{"compound": "4H-SiC", "space_group": "P63mc", "system": "Si on C's site next to interstitial N", "method": "HSE06", "remark": "Si_C–N_i(+3) can rearrange into a lower defect; Si_C–N_i can rearrange into a lower defect; shallow levels aren't counted", "upper limit of the stable charge-state range [e]": 3}
{"compound": "o-HfO2", "space_group": "Pca21, no. 29", "system": "La_Hf-V_O", "method": "HSE06", "remark": "shallow levels aren't counted", "upper limit of the stable charge-state range [e]": 2, "q_min (most negative stable charge) [e]": -3}
{"compound": "hexagonal GaN", "system": "Mn_Ga-Zn_Ga", "method": "HSE06", "remark": "shallow levels aren't counted", "upper limit of the stable charge-state range [e]": 1, "q_min (most negative stable charge) [e]": -2}
{"compound": "diamond cubic Si", "space_group": "Fd-3m, no. 227", "system": "S_Si-Se_Si", "method": "HSE06", "remark": "shallow levels aren't counted", "upper limit of the stable charge-state range [e]": 2, "q_min (most negative stable charge) [e]": 0}
{"compound": "corundum (Al2O3)", "system": "C_Al-O_i", "method": "HSE06", "remark": "the host may rearrange around C_Al–O_i(+3); shallow levels aren't counted", "upper limit of the stable charge-state range [e]": 3}
{"compound": "monoclinic ZrO2", "space_group": "P21/c", "system": "Cl on O's site next to Ga on Zr's site", "method": "HSE06", "remark": "the host may rearrange around Cl_O–Ga_Zr(+4); shallow levels aren't counted", "upper limit of the stable charge-state range [e]": 4}
{"compound": "argutite (GeO2)", "system": "F_O-V_O", "method": "HSE06", "remark": "shallow levels aren't counted", "upper limit of the stable charge-state range [e]": 3, "q_min (most negative stable charge) [e]": 0}
{"compound": "zinc-blende Si0.5Ge0.5", "system": "Sb_Si-V_Si, ordered arrangement of the alloy atoms", "method": "HSE06", "remark": "Sb_Si–v_Si(+1) can rearrange into a lower defect; Sb_Si–v_Si can rearrange into a lower defect; shallow levels aren't counted", "upper limit of the stable charge-state range [e]": 1}
{"compound": "alpha-quartz SiO2", "space_group": "P3221", "system": "N on O's site next to interstitial Li", "method": "HSE06", "remark": "shallow levels aren't counted", "upper limit of the stable charge-state range [e]": 1}